First-principles data

When orthorhombic W₂Mn₃B₅ (Amm2, orthorhombic) is calculated with DFT (r2SCAN), the D_calc is 10.40 g/cc, the ΔE vs. competing phases is 14 meV per atom and the DOS at the Fermi level is 0.22 per eV per atom.
We ran r²SCAN+rVV10 on tetragonal Na₂BeP₂ (P4̄2₁m, tetragonal) and found that its D_calc is 2.30 g/cc, its ΔE vs. competing phases is 126 meV per atom and its energy of cohesion is 3.08 eV per atom.
We ran DFT (PBE) on trigonal TeS (P3₁21, trigonal) and found that its D_calc is 4.31 g/cc, its ΔE vs. competing phases is 76 meV per atom and its energy of cohesion is 2.66 eV per atom.
When CaVO3 (C2/c) is calculated with r²SCAN+U, the D_calc is 4.28 g/cc and the ΔE vs. competing phases is 11 meV per atom. When CaVO3 (perovskite type, Pnma) is measured, the density is 4.291 g/cm³ (X-ray cell volume).
We ran DFT (r2SCAN) on Hf₂AlN MAX phase and found that its D_calc is 10.57 g/cc, its ΔE vs. competing phases is 26 meV per atom, its energy of cohesion is 6.45 eV per atom and its DOS at the Fermi level is 0.32 per eV per atom.
When orthorhombic UNpMnB₆ (Pbam, orthorhombic) is calculated with DFT (r2SCAN), the D_calc is 10.56 g/cc, the ΔE vs. competing phases is 43 meV per atom, the energy of cohesion is 6.12 eV per atom and the DOS at the Fermi level is 0.40 per eV per atom.
We ran DFT (PBE) on LuAu2In (Fm-3m) and found that its D_calc is 13.63 g/cc, its ΔE vs. competing phases is 2 meV per atom, its energy of cohesion is 3.81 eV per atom and its DOS at the Fermi level is 0.43 per eV per atom.
We ran DFT (r2SCAN) on Heusler YPd₂Sn and found that its D_calc is 9.06 g/cc, its ΔE vs. competing phases is 27 meV per atom, its energy of cohesion is 4.77 eV per atom and its DOS at the Fermi level is 0.46 per eV per atom.
We ran r²SCAN+U on monoclinic Cs₂MnO₃ (P2₁/m, monoclinic) and found that its D_calc is 4.36 g/cc.
When half-Heusler MgPtSb is calculated with DFT (r2SCAN), the D_calc is 9.09 g/cc, the energy of cohesion is 4.10 eV per atom and the DOS at the Fermi level is 0.40 per eV per atom.
When ScBeSi (P63/mmc) is calculated with DFT (r2SCAN), the D_calc is 3.02 g/cc, the energy of cohesion is 4.80 eV per atom and the DOS at the Fermi level is 0.42 per eV per atom.
When LiMn2ScSe4 (P21/c) is calculated with r²SCAN+rVV10, the D_calc is 4.98 g/cc, the ΔE vs. competing phases is 35 meV per atom and the energy of cohesion is 4.29 eV per atom.
We ran DFT (r2SCAN) on rhombohedral TaWC₂ (R3m, rhombohedral) and found that its D_calc is 15.07 g/cc, its energy of cohesion is 8.13 eV per atom and its DOS at the Fermi level is 0.231 per eV per atom.
When Rb2NaCrF6 (Fm-3m) is calculated with r²SCAN+U, the D_calc is 4.04 g/cc and the ΔE vs. competing phases is -69 meV per atom.
We ran DFT (r2SCAN) on cubic ThRhAs (F4̄3m, cubic) and found that its D_calc is 9.94 g/cc, its ΔE vs. competing phases is 131 meV per atom and its energy of cohesion is 5.93 eV per atom.
We ran DFT (PBE) on cubic AgNiF₃ (Pm3̄m, cubic) and found that its D_calc is 5.78 g/cc, its ΔE vs. competing phases is 19 meV per atom and its energy of cohesion is 3.53 eV per atom.
We ran DFT (r2SCAN) on monoclinic Tl₄Ca₃O₉ (C2/m, monoclinic) and found that its D_calc is 8.05 g/cc and its energy of cohesion is 4.22 eV per atom.
We ran r²SCAN+rVV10 on MgFeO2(OH)2 (P1) and found that its D_calc is 3.78 g/cc and its energy of cohesion is 4.57 eV per atom.
We ran r²SCAN+U on VO(AsO4) (Cc) and found that its D_calc is 3.73 g/cc and its ΔE vs. competing phases is 14 meV per atom.
We ran DFT (r2SCAN) on hexagonal TaCrP (P6̄2m, hexagonal) and found that its D_calc is 10.91 g/cc, its ΔE vs. competing phases is 28 meV per atom, its energy of cohesion is 5.61 eV per atom and its DOS at the Fermi level is 0.48 per eV per atom.
We ran r²SCAN+rVV10 on Hg2PtSe2 (Pbam) and found that its D_calc is 11.14 g/cc, its ΔE vs. competing phases is 164 meV per atom, its energy of cohesion is 2.75 eV per atom and its DOS at the Fermi level is 0.31 per eV per atom.
When monoclinic As₄S₄·2H₂O (C2, monoclinic) is calculated with r²SCAN+D4, the D_calc is 2.79 g/cc and the ΔE vs. competing phases is 55 meV per atom.
When orthorhombic CoFeO(PO₄) (Imma, orthorhombic) is calculated with DFT (r2SCAN), the D_calc is 4.26 g/cc, the ΔE vs. competing phases is 36 meV per atom, the energy of cohesion is 5.26 eV per atom and the DOS at the Fermi level is 0.31 per eV per atom.
When triclinic Cr₃V₃O₁₀ (P1̄, triclinic) is calculated with r²SCAN+U, the D_calc is 4.82 g/cc and the ΔE vs. competing phases is 17 meV per atom.
When orthorhombic phosphorus pentachloride (Cmm2, orthorhombic) is calculated with r²SCAN+D4, the D_calc is 2.01 g/cc. In experiments on PCl5 (tetragonal, P4/n), the density is 2.1 g/cm³.
We ran r²SCAN+rVV10 on monoclinic HgB₂O₃F₂ (C2, monoclinic) and found that its D_calc is 6.83 g/cc, its ΔE vs. competing phases is 66 meV per atom and its energy of cohesion is 5.18 eV per atom.
When tetragonal La₃Ru₂N₆ (I4/mmm, tetragonal) is calculated with DFT (r2SCAN), the D_calc is 7.64 g/cc, the energy of cohesion is 5.68 eV per atom and the DOS at the Fermi level is 0.32 per eV per atom.
We ran DFT (r2SCAN) on trigonal NaCa₂Al₆ (P3̄m1, trigonal) and found that its D_calc is 2.33 g/cc, its energy of cohesion is 3.21 eV per atom and its DOS at the Fermi level is 0.497 per eV per atom.
We ran DFT (r2SCAN) on cubic RuPt₃ (Pm3̄m, cubic) and found that its D_calc is 18.93 g/cc, its ΔE vs. competing phases is 53 meV per atom, its energy of cohesion is 5.80 eV per atom and its DOS at the Fermi level is 0.96 per eV per atom.
When dittmarite-type KMgPO₄·H₂O is calculated with DFT (r2SCAN), the D_calc is 2.69 g/cc, the ΔE vs. competing phases is -9 meV per atom and the energy of cohesion is 4.71 eV per atom.
We ran r²SCAN+U on tetragonal ferrosoferric oxide (P4₁, tetragonal) and found that its D_calc is 5.11 g/cc. In the lab, Fe3O4 (inverse spinel, Fd-3m) shows a density of 5.2 g/cm³.
We ran DFT (r2SCAN) on trigonal Mn₂Co₃Ge (P3̄m1, trigonal) and found that its D_calc is 8.66 g/cc, its energy of cohesion is 4.31 eV per atom and its DOS at the Fermi level is 0.28 per eV per atom.